Computed values

| formula | system | functional | remark | result |
|---|---|---|---|---|
| amorphous In-Ga-Zn oxide (In:Ga:Zn = 1:4:1) | O atom (bonded to 1 In, 1 Ga and 1 Zn; 3.18 Å from the defect) at an O vacancy (charge 0; the missing O was bonded to 1 In, 1 Ga and 1 Zn; nearest metals Ga at 1.5 Å, In at 1.6 Å, Zn at 2.2 Å, Ga at 3.3 Å and Ga at 3.6 Å) | DFT-r2SCAN | such values missed their lab check; a learned potential made the glass | electric quadrupole coupling constant C_Q of the O-17 nucleus 6.00 MHz; electric-field-gradient (EFG) asymmetry η 0.11 |
| amorphous Ga-Zn-O with Ga:Zn = 5:1 | O atom (bonded to 3 Ga; 2.67 Å from the defect) at an O vacancy holding one H (charge -1; as H on metal; the missing O was bonded to 3 Ga; nearest metals Ga at 1.5 Å, Ga at 1.5 Å, Ga at 1.8 Å, Ga at 3.3 Å and Ga at 3.5 Å) | LAK on r2SCAN geometries | such values missed their lab check; a learned potential made the glass; metals trap two of the electrons | electric quadrupole coupling constant C_Q of the O-17 nucleus 6.03 MHz |
| amorphous In-Ga-Zn oxide (In:Ga:Zn = 2:3:1) | O atom (bonded to 2 In and 1 Zn; 2.40 Å from the defect) at an O vacancy (charge +2; the missing O was bonded to 2 In and 1 Ga; nearest metals In at 2.1 Å, In at 2.4 Å, Ga at 2.8 Å, Ga at 3.1 Å and Zn at 3.3 Å) | HSE06 on r2SCAN geometries | such values missed their lab check; a learned potential made the glass; includes a lasting rearrangement of the glass | electric quadrupole coupling constant C_Q of the O-17 nucleus 5.58 MHz |